Calculated properties

GaAs(110) clean surface, neutral Te atom on As's site, lateral cell area of 1.35 nm² by RPBE//r²SCAN+rVV10 (remark: r2SCAN+rVV10 missed its lab check; may include the trapping of the dopant's carrier) → segregation energy from the sixth atomic layer to the top atomic layer (negative if favourable) -1.02 eV, segregation energy from the sixth atomic layer to the second atomic layer (negative if favourable) -0.45 eV, segregation energy from the sixth atomic layer to the third atomic layer (negative if favourable) -0.36 eV, segregation energy from the sixth atomic layer to the fourth atomic layer (negative if favourable) -0.19 eV
InN(10-10) clean surface, neutral Sb atom on N's site, lateral cell area of 1.61 nm² by RPBE//r²SCAN+rVV10 (remark: r2SCAN+rVV10 missed its lab check) → segregation energy from the sixth atomic layer to the top atomic layer (negative if favourable) -3.67 eV, segregation energy from the sixth atomic layer to the second atomic layer (negative if favourable) -1.36 eV, segregation energy from the sixth atomic layer to the fourth atomic layer (negative if favourable) -0.13 eV
clean InP(110), neutral Sb atom on P's site, 1.47 nm² cell by ωB97M-V//r²SCAN+rVV10 (remark: r2SCAN+rVV10 missed its lab check) → segregation energy from the sixth atomic layer to the top atomic layer (negative if favourable) -0.62 eV, segregation energy from the sixth atomic layer to the second atomic layer (negative if favourable) -0.07 eV, segregation energy from the sixth atomic layer to the third atomic layer (negative if favourable) -0.13 eV, segregation energy from the sixth atomic layer to the fourth atomic layer (negative if favourable) -0.02 eV
chlorine-covered germanium (110) surface, neutral Se atom on Ge's site, lateral cell area of 1.36 nm² by HSE06-D3(BJ)//r²SCAN+rVV10 (remark: r2SCAN+rVV10 missed its lab check; includes the strain of a crowded layer) → segregation energy from the sixth atomic layer to the top atomic layer (negative if favourable) -0.92 eV, segregation energy from the sixth atomic layer to the fourth atomic layer (negative if favourable) -0.05 eV
clean GaSb(110), neutral Al atom on Ga's site, 1.58 nm² cell by RPBE//r²SCAN+rVV10 (remark: r2SCAN+rVV10 missed its lab check) → segregation energy from the sixth atomic layer to the top atomic layer (negative if favourable) 0.20 eV, segregation energy from the sixth atomic layer to the second atomic layer (negative if favourable) -0.03 eV, segregation energy from the sixth atomic layer to the third atomic layer (negative if favourable) 0.00 eV, segregation energy from the sixth atomic layer to the fourth atomic layer (negative if favourable) 0.00 eV